First-principles data

Q: What does r2SCAN give for kappa-Zr9Mo4B?
A: The bare Drude plasma energy is 1.91 eV, the minimum unscreened plasma energy over polarizations is 1.68 eV, the lowest plasmon frequency is 10.10 eV, the solar absorptance of an opaque sample is 38 %, the luminous transmittance T_lum for a 10 nm thin film is 15 % and the hyperbolic bandwidth is 0.00 eV.

Q: What does r2SCAN+rVV10 give for Zn(C2NF3)2(AsF6)2 (No. 14)?
A: The in-plane electron mass is 1.4 m_e, the density-of-states mass of conduction electrons is 2.9 m_e, the conduction band effective density of states Nc at 300 K is 1.3e+20 cm⁻³, the energy of the next conduction band above the lowest one is 0.09 eV, the hole mass is 20 m_e and the hole effective mass parallel to the layers is 14 m_e.